Computed values

At the EAM (force field) level, PtTa5 (C2/m, monoclinic) shows a G_VRH of 61.51 GPa, an E_Hill of 166.6 GPa, a νH of 0.354, a speed of sound (longitudinal, polycrystalline) of 3.991 km/s, a vt (polycrystal) of 1.899 km/s and an elastic Debye temperature θD of 243.3 K. At the PET-OMat-S (machine-learned potential) level, Co2Ni8Rh (C2/m, monoclinic) (-2.4% equibiaxial strain in (010)) shows a cell volume per atom of 10.9 Å³ per atom.